First-principles data

K6S2Se (I4/mmm) by r2SCAN => minimum optical phonon frequency ω_min at the Γ point (imaginary modes negative) 57.60 cm^-1, Tr(κ_L)/3 at 300 K 2.588 W/mK, lattice thermal conductivity perpendicular to the c axis at 300 K 2.887 W/mK, c-axis lattice thermal conductivity at 300 K 1.991 W/mK, directionally averaged lattice thermal conductivity at 300 K without isotope scattering 2.605 W/mK
LaS2 (C2/m), on the lattice of LaSe2 by r2SCAN => minimum optical phonon frequency ω_min at the Γ point (imaginary modes negative) 55.18 cm^-1, direction-averaged optical dielectric constant 5.851, isotropically averaged refractive index n(λ → ∞) 2.419